First-principles data

PET-OMat-S (machine-learned potential) predicts that Mg2Pb3Se2Te3 (space group R3m, no. 160) (remark: without LO-TO splitting) has a highest zone-center phonon frequency of 236 cm⁻¹.
r2SCAN+D3(BJ) gives C6H16Cu2N2O12 (space group P-1, no. 2) a calculated smallest direct gap of 0.512 eV.
RPA@r2SCAN gives lanthanum antimonide (space group P63/mmc, no. 194) a formation energy of -1.09 eV per atom. Experimentally, LaSb (NaCl type, Fm-3m) has a formation enthalpy of -70.8 kcal/mol.
LDA gives Co2MnPd (space group P4/nmm) a formation energy of 0.13 eV per atom.
LDA gives AlInO4Zn (space group R3m, no. 160) a formation energy of -2.30 eV per atom.
r2SCAN-L predicts that Ca3In2O6 (space group I4/mmm) (at 12 GPa) has a calculated band gap of 1.52 eV.
PBEsol predicts that AgAlCu3Ni3 (space group R3m, no. 160) has a formation energy of -0.05 eV per atom.
vdW-DF-C09 predicts that wolframite-type ScTaO4 (space group P2/c) (+1.2% uniaxial strain along [010]) (remark: doubtful) has a hole mass (harmonic mean over directions) of 3.550 m_e.
r2SCAN gives Pb5S2SeTe2 (space group I4mm, no. 107) (at 1 gigapascals) a mean electron effective mass of 0.73 electron masses.
r2SCAN+D3(BJ) predicts that Hf2S8SnZr (space group P1, no. 1) (at 1 gigapascals) has a calculated smallest direct gap of 1.063 eV.
PBEsol predicts that HgPt4Sc5 (space group P4/mmm, no. 123) has a formation energy of -1.07 eV per atom.
PBEsol gives Fe4IrTi (space group F-43m, no. 216) (-1.2% uniaxial deformation along [001]) a net magnetic moment of 1.12 μB per atom.
HSE06 predicts that Be2C3 (space group Pnnm, no. 58) has a volume of 8.1 Å³ per atom.
rev-vdW-DF2 predicts that TiS3 (space group P21/m) (remark: doubtful: the gap is so narrow that the bands may be inverted) has a mean electron effective mass of 0.84 electron masses.
PBEsol predicts that Dy2Pt5Si2 (space group P4/mmm) (remark: doubtful) has a density of states within about 0.2 eV of the Fermi level of 1.886 states/eV per atom.
PET-MAD-S 1.6 (machine-learned potential) gives Cd2Pb2Se5Sn (space group P-1, no. 2) (at 2 gigapascals) a volume of 25.5 Å³ per atom.
r2SCAN+rVV10 predicts that F6FeGe2 (space group P-1, no. 2) (under biaxial strain of -3% in the (001) plane, other dimensions fixed) has a net magnetic moment of 0.44 μB per atom.
MACE-MPA-0 (machine-learned potential) gives Mg3O4Zn (space group R-3m, no. 166) a volume of 9.8 Å³ per atom.
HISS gives C12H4N2Te2 (space group P-1, no. 2) a calculated smallest direct gap of 1.256 eV.
PBEsol gives Ni2O6ScTa (space group R3, no. 146) (remark: without LO-TO splitting) a highest zone-center phonon frequency of 736 cm⁻¹.
TASK predicts that SeTe7W4 (space group Pm, no. 6) (+1.6% uniaxial deformation along [100]) has a calculated smallest direct gap of 0.946 eV.
PBEsol+SOC predicts that carbon diselenide (space group Cmce, no. 64) has a calculated band gap of 1.77 eV.
WC predicts that As4Mg2SiSn (space group I-4, no. 82) has a calculated smallest direct gap of 1.016 eV.
rev-vdW-DF2 gives NSbSe (space group P21/c, no. 14) (+2% (001) biaxial strain) a mean electron effective mass of 0.66 electron masses.